formula; space group; system; functional; result
V3Ru5; Pbam; (100) surface, 13.0 Å film; MACE-MPA-0 (machine-learned potential); specific surface energy 2.83 J m⁻²
Cs2ZnSnTeSe3; Cm; -; GAM; conduction-band effective mass 0.29 m_e